At the r2SCAN meta-GGA level, Ba<sub>2</sub>ZrPbO<sub>6</sub> (space group Fm-3m) (-1.5% biaxial strain in the (111) plane) (remark: doubtful) shows a reciprocal of the direction-averaged inverse hole effective mass of 1.296 m₀. According to DFT (PBEsol), GaAl<sub>4</sub>N<sub>5</sub> (space group Imm2) (remark: doubtful) has a reciprocal of the direction-averaged inverse hole effective mass of 0.900 m₀. At the r2SCAN meta-GGA level, defect chalcopyrite CdGa<sub>2</sub>Se<sub>4</sub> (-1% biaxial strain in the (110) plane) shows a reciprocal of the direction-averaged inverse hole effective mass of 0.368 m₀, an energy difference ΔE with respect to the unstrained lattice of 1.418 meV per atom and a ⟨σ<sub>∥</sub>⟩ (tension positive) of -0.769 GPa. At the DFT-LDA level, GaAl<sub>4</sub>Sb<sub>5</sub> (space group R3m) (+1.5% biaxial strain in the (0001) plane) shows a reciprocal of the direction-averaged inverse hole effective mass of 0.135 m₀, an energy difference ΔE with respect to the unstrained lattice of 4.848 meV per atom and a ⟨σ<sub>∥</sub>⟩ (tension positive) of 1.786 GPa. At the PW91 level, CsScOS (space group Pmm2) (remark: doubtful) shows a reciprocal of the direction-averaged inverse hole effective mass of 0.835 m₀. According to r2SCAN meta-GGA, CuAlCl<sub>4</sub> (space group P-42c) (+4.5% shear strain between [001] and [110]) has a reciprocal of the direction-averaged inverse hole effective mass of 2.819 m₀. According to DFT (PBEsol), ZnCdSSe (space group R3m) has a reciprocal of the direction-averaged inverse hole effective mass of 0.238 m₀. At the DFT (PBEsol) level, CuGaW2O8 (space group P2) (+1.5% biaxial strain in the (100) plane, other dimensions held) (remark: doubtful) shows a reciprocal of the direction-averaged inverse hole effective mass of 3.215 m₀.